compound  space group  system  method  result
enargite-type copper selenophosphate  -  -  r2SCAN  d<sub>max</sub> from P to its first coordination shell 2.283 Å
trifluorophosphine  Ama2  (100) in-plane biaxial strain of +0.75%  HSE06+D3  d<sub>max</sub> from P to its first coordination shell 1.578 Å; lattice strain perpendicular to the (100) planes -0.438 %
FePSe  P2<sub>1</sub>/c  +0.75% [001] uniaxial strain  HSE06  d<sub>max</sub> from P to its first coordination shell 2.335 Å; mean transverse normal strain -0.103 %
BaAu2P4  Fddd  at 2 GPa  HSE06  d<sub>max</sub> from P to its first coordination shell 2.354 Å; volume strain ε<sub>V</sub> -4.985 %
C<sub>10</sub>H<sub>22</sub>MnN<sub>4</sub>O<sub>16</sub>P<sub>4</sub>  P-1  P = 7.5 GPa  r2SCAN+rVV10  d<sub>max</sub> from P to its first coordination shell 1.572 Å; volume strain ε<sub>V</sub> -16.58 %
InAl<sub>7</sub>As<sub>7</sub>P  Cm  (100) in-plane biaxial strain of -1.5%  r2SCAN  d<sub>max</sub> from P to its first coordination shell 2.546 Å; lattice strain perpendicular to the (100) planes 0.769 %
Ca<sub>5</sub>P<sub>8</sub>  C2/m  (001) in-plane biaxial strain of +2%  HSE06  d<sub>max</sub> from P to its first coordination shell 2.282 Å; lattice strain perpendicular to the (001) planes -0.993 %
La<sub>2</sub>Pt<sub>8</sub>P  Amm2  -  r2SCAN  d<sub>max</sub> from P to its first coordination shell 2.442 Å
Sr<sub>3</sub>Hg<sub>2</sub>P<sub>4</sub>  C2/m  (010) in-plane biaxial strain of +3%  r2SCAN  d<sub>max</sub> from P to its first coordination shell 3.240 Å; lattice strain perpendicular to the (010) planes -1.697 %
C<sub>20</sub>H<sub>20</sub>F<sub>6</sub>O<sub>4</sub>PS<sub>12</sub>  P-1  P = 3 GPa  r2SCAN+D3(BJ)  d<sub>max</sub> from P to its first coordination shell 1.622 Å; volume strain ε<sub>V</sub> -12.88 %
WGaP  C2  +3% biaxial strain in the (001) plane  r2SCAN  d<sub>max</sub> from P to its first coordination shell 3.189 Å; lattice strain perpendicular to the (001) planes -1.774 %
La4Cu4As3P  Imm2  at 3 GPa  r2SCAN  d<sub>max</sub> from P to its first coordination shell 2.318 Å; volume strain ε<sub>V</sub> -2.958 %
C7H5P  Pc  +0.5% uniaxial strain along [010]  HSE06+D3  d<sub>max</sub> from P to its first coordination shell 1.720 Å
CH<sub>7</sub>P<sub>7</sub>O<sub>4</sub>  Pc  (100) in-plane biaxial strain of -1%  HSE06+D3  d<sub>max</sub> from P to its first coordination shell 2.268 Å; lattice strain perpendicular to the (100) planes 0.420 %
molybdenum diphosphide  Cmc2<sub>1</sub>  -0.75% [100] uniaxial strain  r2SCAN  d<sub>max</sub> from P to its first coordination shell 2.161 Å; mean transverse normal strain 0.160 %
C9H7P3  P-1  +1% biaxial strain in the (001) plane  HSE06+D3  d<sub>max</sub> from P to its first coordination shell 1.822 Å; lattice strain perpendicular to the (001) planes -0.854 %